Within DFT (r2SCAN), Ag2ScRuO5 (No. 107) is found to have a volumetric mass density of 6.17 g/cm³, a decomposition energy (negative if stable) of 289 meV atom⁻¹, an E_coh of 4.63 eV/atom and a density of states at the Fermi energy of 0.23 per eV per atom.
Within DFT (r2SCAN), SrCaSn (Pnma) is found to have a volumetric mass density of 3.90 g/cm³, a decomposition energy (negative if stable) of -36 meV atom⁻¹ and an E_coh of 3.18 eV/atom.
BaFeZnAs2 (No. 129) (double counting: fixed, bands: r2scan, kelvin: 600) was studied in r²SCAN+DMFT at 600 K with a fixed double counting, where its DMFT magnetic-ion character of the band-edge states (lesser of the two edge values, 0 if there is no gap or a broad band defines it) equals 0.00 %.
Within DFT (r2SCAN), Nb2V5MnSiB4 (No. 108) is found to have a mean atomic volume of 11.1 Å³ per atom.
Cs2ScInSn3 (No. 62) was studied in hybrid DFT (HSE06), where its calculated smallest direct band-gap energy Eg,dir equals 1.24 eV and its calculated energy gap including spin-orbit interaction equals 1.21 eV.
ordered Zr0.5Ti0.5O2 (No. 12) was studied in DFT (r2SCAN), where its mean atomic volume equals 13.3 Å³ per atom.
Within HSE06+D3, LaNbF7 (No. 14) is found to have a net magnetization of 0.00 μB per atom.
Within r²SCAN+rVV10, Zn3NiTe5 (No. 4) (remark: the magnetic order is undecided) is found to have a largest site-resolved magnetic moment of 0.19 μB, a net magnetization of 0.00 T, an absolute DOS spin polarization at EF of 0.00 % and an energy of the lowest non-ferromagnetic order relative to the ferromagnetic state of 0.0 meV per magnetic atom.
ScCo4Al8 (No. 139) (double counting: fixed, bands: r2scan, kelvin: 600) was studied in r²SCAN+DMFT at 600 K with a fixed double counting, paramagnetic, where its PM-state E_gap (DMFT) equals 0.0 eV, its DMFT mass renormalization equals 1.30, its γ_DMFT per f.u. equals 22.2 mJ/(mol K²), its largest long-time local moment (z component, paramagnetic DMFT) equals 0.20 μB and its largest instantaneous local magnetic moment along one axis from DMFT equals 1.32 μB.
Within the RPA on a reaction (on r²SCAN's orbitals, with some energies from r²SCAN), YScS3 (No. 62) (remark: with the correction of another form of a product) is found to have a −ΔE_RPA for O2 uptake of 5.86 eV per molecule.
Within DFT (r2SCAN), Mg19SiN10S2 (No. 194) is found to have a net magnetization of 0.00 μB per atom.
TmScCr4Si4 (No. 123) was studied in DFT (r2SCAN) (remark: 4f moments left out), where its largest site-resolved magnetic moment equals 2.72 μB, its net magnetization equals 0.00 T, its absolute DOS spin polarization at EF equals 0.00 % and its energy of the lowest non-ferromagnetic order relative to the ferromagnetic state equals -353 meV per magnetic atom.
Ba6Ni3O11 (No. 71) was studied in DFT (r2SCAN), where its shear modulus equals 43 GPa and its tensile modulus equals 113 GPa.
A (101)-oriented surface of MnGaN2 (No. 122) was studied in DFT (r2SCAN), where its surface energy σ equals 1.84 J m-2.
PbS2 (lead disulfide) (No. 164) was studied in r²SCAN+rVV10, where its bulk elastic modulus equals 34 GPa.
Ga(CO3)F (No. 58) was studied in r²SCAN+rVV10, where its formation energy per atom equals -1.90 eV/atom.
Within DFT (r2SCAN), FeNi2Si3 (Pnma) is found to have a net magnetization of 0.00 μB per atom.
In experiments on PbO2 (P42/mnm), the cohesive energy is 970.7 kJ/mol (298 K). In experiments on PbO2 (plattnerite, P42/mnm), the density is 9.375 g/cm³ (given as specific gravity). Within DFT (r2SCAN), fluorite-type lead(IV) oxide is found to have a volumetric mass density of 10.56 g/cm³, a decomposition energy (negative if stable) of 120 meV atom⁻¹, an E_coh of 3.68 eV/atom and a density of states at the Fermi energy of 0.13 per eV per atom.
Within DFT (r2SCAN), ScCr2Zn (Pmma) is found to have a mean atomic volume of 15.8 Å³ per atom.
Within DFT (r2SCAN), MgBeH4 (No. 88) is found to have a volumetric mass density of 1.37 g/cm³, a decomposition energy (negative if stable) of 50 meV atom⁻¹ and an E_coh of 2.60 eV/atom.
A (01-11)-oriented surface of Co2Si3 (No. 164) (no spin) was studied in DFT (r2SCAN), where its work function φ equals 4.64 eV.
Within r²SCAN+rVV10, LaZnSiSb (Imm2) is found to have a volumetric mass density of 6.25 g/cm³, a decomposition energy (negative if stable) of 92 meV atom⁻¹, an E_coh of 4.06 eV/atom and a density of states at the Fermi energy of 0.24 per eV per atom.
CrHfO5 (C2221) was studied in r²SCAN+rVV10, where its calculated bandgap equals 1.75 eV.
Within r²SCAN+rVV10, NiVTeS3 (No. 2) is found to have a volumetric mass density of 4.99 g/cm³, a decomposition energy (negative if stable) of 78 meV atom⁻¹, an E_coh of 4.25 eV/atom and a density of states at the Fermi energy of 0.24 per eV per atom.
La3CuO5 (No. 194) was studied in DFT (r2SCAN), where its net magnetization equals 0.00 μB per atom.
Within DFT (PBEsol), Fe11Ni9Si12 (No. 38) is found to have a volumetric mass density of 7.01 g/cm³, a decomposition energy (negative if stable) of 94 meV atom⁻¹ and a density of states at the Fermi energy of 0.59 per eV per atom.
Within DFT (r2SCAN), Cu2Fe3S3 (No. 119) is found to have a formation energy per atom of -0.07 eV/atom.
Within r²SCAN+rVV10, PbAuInO5 (P4212) is found to have a net magnetization of 0.00 μB per atom.
Within hybrid DFT (HSE06), Li5CuO3 (No. 156) is found to have a calculated smallest direct band-gap energy Eg,dir of 2.90 eV.
Sc2Te3 (scandium sesquitelluride) (No. 71) (no spin) was studied in r²SCAN+rVV10, where its formation energy per atom equals -1.41 eV/atom.
WCoBe (No. 74) was studied in DFT (r2SCAN), where its mean atomic volume equals 11.2 Å³ per atom.
The (011) surface of Sc2RhIr11Sn2B2 (Pmm2) was studied in DFT (r2SCAN), where its surface energy σ equals 2.22 J m-2.